Calculated properties

Q: What does r²SCAN+rVV10 give for the hexagonal AuBaAs(10-10) surface (P63/mmc) (terminated by AuAs over 2 Ba)?
A: The displacement of surface gold atoms away from the middle of the slab is -0.16 Å and the displacement of surface arsenic atoms away from the middle of the slab is -0.22 Å.

Q: What does DFT (r2SCAN) give for the (100) surface of Heusler Pd2TiAl (Fm-3m) (ending in half a plane of Pd over TiAl)?
A: The displacement of surface palladium atoms away from the middle of the slab is -0.20 Å.